Computed values

compound, system, method, remark, result
freestanding (010)-oriented nonpolar Pbcn Hf₀.₅Zr₀.₅O₂ thin film with a thickness of 6 cation layers, "indexing cell: 4.9 × 5.7 × 5.2 Å, cation order: alternating Hf/Zr planes, H₂O coverage: 1 per 26 Å² cell on each face", r2SCAN+rVV10, not checked against measurements; it may have no barrier to the lower form; sensitive to the arrangement of H; only metastable, average bond length of 2-fold coordinated O at the surface with the lower vacuum level 1.96 Å; ⟨q_Bader⟩ of O bound to 2 cations at the lower-E_vac surface -1.25 e; average bond length of 3-fold coordinated O at the surface with the lower vacuum level 2.10 Å; ⟨q_Bader⟩ of O bound to 3 cations at the lower-E_vac surface -1.34 e; mean bond length of OH with 1 nearest-neighbour cation at the face of lower vacuum energy 2.00 Å; average Bader charge of OH bonded to 1 cation on the surface with the lower vacuum level -0.66 e
"substrate-free ZrO₂ film with a thickness of 8 cation layers, cut parallel to the (110) plane of the polar Pca21 crystal", "ε_biaxial = +3%, bare slab, polar axis ∥ [001]", r2SCAN+rVV10, not checked against measurements, average surface M–O_2c bond length 2.01 Å; average q_Bader of surface O bound to 2 cations -1.25 e; average surface M–O_3c bond length 2.15 Å; average q_Bader of surface O bound to 3 cations -1.32 e
freestanding (100)-oriented cubic Fm-3m HfO₂ thin film with a thickness of 8 cation layers, "unpassivated, symmetry enforced", r2SCAN+rVV10, not checked against measurements; keeps its phase only while its symmetry is held, average surface M–O_2c bond length 1.95 Å; average q_Bader of surface O bound to 2 cations -1.20 e; average surface M–O_4c bond length 2.24 Å; average q_Bader of surface O bound to 4 cations -1.39 e